Formula	Case	Theory	Remark	Quadrupole coupling C_Q of ¹⁷O [MHz]
low-density a-InGaZnO4 (ρ = 5.24 g/cm³)	O atom (bonded to 1 In and 3 Zn; 3.17 Å from the defect) at an O vacancy holding one H (charge -1; as H on metal; the missing O was bonded to 2 Ga and 1 Zn; nearest metals Ga at 2.0 Å, Ga at 2.2 Å, In at 2.6 Å, Zn at 2.6 Å and Ga at 3.3 Å)	HSE06 on r²SCAN geometries	such values missed their lab check; a learned potential made the glass; it may ionize in a larger cell; metals trap two of the electrons, and in HSE06 such forms are almost never as stable as charge +1	-1.49